## amorphous HfO2 with 6.7 OH per nm², reaction Hf(NEtMe)4 → HfC12H32N4(H)* (in which the surface's O-H bond parts, with what it took from the surface in brackets; Hf(NEtMe)4 = tetrakis(ethylmethylamido)hafnium) at a full inhibitor layer of trimethoxy(propyl)silane (bound by Si(nPr)(OMe)3 + H* → SiC5H13O2* + CH4O; 2.5 per nm²), 1.19 nm² cell, gas at 10 Pa
transition-state theory on r²SCAN+rVV10 results
remark: not checked against measurements; an unconfirmed saddle; one patch of a glass that a learned potential made; other bonds change too; the product can fall back, so it assumes a further step that takes 1 s; with estimated vibrations
log10 of net reaction events per site per second at 150 °C, disregarding competing reactions: -23.3
log10 of net reaction events per site per second at 250 °C, disregarding competing reactions: -22.7
log10 of net reaction events per site per second at 350 °C, disregarding competing reactions: -22.3

## amorphous InGaZnO₄ quenched at 270 K/ps, O atom (bonded to 3 In and 1 Zn; 3.88 Å from the defect) at interstitial H (charge +1; as a hydroxyl; nearest metals Zn at 2.3 Å, In at 2.6 Å, Ga at 2.6 Å, Zn at 2.7 Å and In at 3.0 Å)
HSE06 on r²SCAN geometries results
remark: such values missed their lab check; a learned potential made the glass
electric quadrupole coupling constant C_Q of the O-17 nucleus: 3.27 MHz

## near-interfacial V_O in an amorphous HfO₂/SiO₂ bilayer, both layers amorphous, 2.0 Å into the amorphous HfO2 from interface 1, total charge 0, reaction: among the atoms of the O vacancy + H2, a step that breaks Hf-H, Hf-O, Hf-H, Hf-O, Hf-O and Hf-H and forms Hf-O, Hf-H, Hf-O, Hf-O, Hf-O, Hf-O, Hf-H, Hf-H and O-Si
HISS results
remark: one path at one site in one model; a more direct path may be much lower; may include a change elsewhere in the stack; the start differs between HSE06 and r2SCAN; not checked against measurements
energy barrier from the initial state to the transition state: 0.27 eV

## HfO₂ with the monoclinic P21/c structure and 12.5% cationic substitution by Ti, epitaxial constraint: polar phase (111), biaxial strain +2%, orientation of lowest energy for this phase, 1 SQS, Hf₂₈Ti₄O₆₄
r²SCAN+rVV10 results
remark: not checked against measurements
smallest pseudocubic lattice constant: 4.898 Å
intermediate-length cell edge in the pseudocubic setting: 5.075 Å
longest pseudocubic lattice constant: 5.262 Å

## substitutional N on the O site in amorphous In-Ga-O (In:Ga = 1:1), O site, originally CN = 3 with r(O–Ga) = 1.85, 1.88, 2.04 Å
HSE06 hybrid DFT results
remark: a learned potential made the glass; not checked against measurements, and a related check on crystals missed; the RPA puts such levels lower in energy; one site in one model
Ec − ε(1-/1+): 0.45 eV

## polar orthorhombic (Pca21) HfO2 with Ce on 12.5% of the cation sites, with the dopants filling adjacent cation planes in turn, normal to the polar phase's a axis, stress-free, Hf28Ce4O64 cell, uniform polarization reversal with oxygen crossing the cation planes, through Pbcm
HSE06 on r²SCAN+rVV10 geometries results
remark: not checked against measurements
polarization reversal barrier: 187.1 meV per formula unit

## Ge–Ge oxidation in Ge(OH)₃–GeH₃ (Ge cluster model) by CH3CO3H(aq), 3 additional explicit water molecules, 1 M etchant, stepwise oxidation
ωB97M-V/SMD//B3LYP-D4 results
remark: this method missed its lab check; ωB97M-V's barriers for Ge and SiGe are far above those from measured etch rates
gas-phase electronic energy term in the Gibbs free energy barrier ΔG‡ at 25 °C: 34.0 kJ/mol
solvation part of ΔG_act (continuum model, T = 25 °C): 16.1 kJ/mol
ZPE correction to the activation free energy at 25 °C: 9.0 kJ/mol
finite-temperature enthalpy correction to the Gibbs free energy barrier (without ZPVE) at 25 °C: -5.4 kJ/mol
activation entropy term −TΔS‡ at 25 °C: 66.8 kJ/mol

## bare NiAl(110), Si atom (bonded to 4 O, and to Ni of the surface) of intact adsorbed Si(OEt)4, coverage 1.08 per nm²
r²SCAN ΔSCF on r²SCAN+rVV10 geometries results
remark: not checked against measurements; partly dissociated, with a bond stretched by over 18%
core-level Si 2p3/2 binding-energy shift (relative to Si bonded to 4 O in gaseous Si(OEt)4, after adding the adsorbate-free surface's work function): -0.98 eV
initial-state part of the Si 2p3/2 shift (relative to Si bonded to 4 O in gaseous Si(OEt)4, after adding the adsorbate-free surface's work function): 1.89 eV
final-state (screening) part of the Si 2p3/2 shift (relative to Si bonded to 4 O in gaseous Si(OEt)4, after adding the adsorbate-free surface's work function): -2.87 eV

## 3C-SiC (space group F-43m) doped with 1.8×10²¹ cm⁻³ Ga occupying 3.7% of the Si sites, neutral dopants arranged periodically, fixed undoped r2SCAN cell, without spin-orbit interaction
HSE06 on r²SCAN geometries results
remark: not checked against measurements; the Fermi level is uncertain
penetration of the Fermi level into the valence band: 0.225 eV
distance of the Fermi level below the bottom of the conduction band: 2.297 eV

## wurtzite GaN with Mg on 25% of the cation sites and Sn on 25% of the cation sites, stress-free, one quasi-random Ga24Mg12Sn12N48 cell
r²SCAN+rVV10 results
remark: not checked against measurements
thickness-mode electromechanical coupling coefficient kt²: 4.8 %

## reaction Mo(CH2CHCH2)Cp(CO)2* + O* → Mo(CH2CCH2)Cp(CO)2* + OH* on Mo(321)
harmonic transition-state theory on optB88-vdW//rev-vdW-DF2 results
remark: the same calculation in rev-vdW-DF2 missed its lab check on barriers; the barrier may be far too high, as the path may not begin at the reactant's lowest pose; only an estimate, as no saddle converged
base-10 logarithm of the per-site forward rate constant in s⁻¹ at 200 °C and unit coverages: -3.6
base-10 logarithm of the per-site forward rate constant in s⁻¹ at 300 °C and unit coverages: -0.5
base-10 logarithm of the per-site forward rate constant in s⁻¹ at 400 °C and unit coverages: 1.7
log10 of the reverse reaction rate per site in s⁻¹ at unit coverages and 300 °C: 1.4

## wurtzite AlN with 16.7% Zn and 16.7% Ge on the cation sublattice, fully relaxed, single Al₃₂Zn₈Ge₈N₄₈ SQS, single domain
r²SCAN+rVV10 results
remark: this method missed its lab check
d33 piezoelectric coefficient: 3.9 pm/V
d31 piezoelectric coefficient: -1.8 pm/V
d15 piezoelectric coefficient: -3.1 pm/V
effective thin-film piezoelectric constant d33,f, clamped in plane, along c: 2.92 pm/V

## the gas-phase dissociative ionization e⁻ + Y(MeCp)3 → Y(MeCp)2⁺ + MeCp + 2 e⁻
r²SCAN-D4//ωB97X-D3(BJ) results
remark: not checked against measurements
thermochemical onset at 0 K: 8.43 eV

## the reaction CHNH2* → CNH2* + H* on Al-terminated γ-TiAl(110)
rev-vdW-DF2 results
d(C–H) at the transition state for the bond being cleaved: 1.62 Å
ν_imag of the transition state (magnitude, slab frozen): 985 cm⁻¹
q_ads(TS), net Bader charge: -2.02 e
zero-point energy correction to the forward activation energy: -0.15 eV

## 4H-SiC, Wᵢ center, 4H polytype, charge +2, atom: W with 6 C at 2.09 to 2.42 Å and 6 Si at 2.24 to 2.66 Å, part of the defect
PBEsol ΔSCF on r²SCAN geometries results
remark: such values missed their lab check, which had only other elements
W 4f core-level binding energy shift relative to interstitial W in charge state 0: 1.97 eV

## InP (F-43m) at 6.25% C occupancy of the P site (1.2×10²¹ C atoms per cm³), periodically arranged neutral impurities, cell dimensions from r2SCAN+rVV10 for the undoped crystal, no spin-orbit interaction
HSE06 on r²SCAN geometries results
remark: this method missed its lab check
energy upshift ΔE of the fundamental absorption edge: 0.307 eV
hole effective mass from the plasma frequency: 0.534 m_0
bare plasma frequency ωp: 1.78 eV